formula & space group & system & method & remark & E_f [eV] \\
\hline
TeSe5 & P1 & neutral Se vacancy (site 2 of 5), 30-atom cell, Se-rich & PBE+D3(BJ) & doubtful: it includes the strain energy of another functional's geometry & 1.20 \\
PbSi5C6 & P3m1 & neutral C vacancy (site 3 of 6), 36-atom cell, from the pure elements & PET-OMat-S (machine-learned potential) & - & 2.42 \\